adsorbed CH3NH on Co(0001) by rev-vdW-DF2 -> nearest surface Co distance from adsorbate N 1.97 Å, longest C–H bond in the adsorbed species 1.11 Å, d(C–N) in the adsorbate 1.48 Å, d(N–H) in the adsorbate 1.03 Å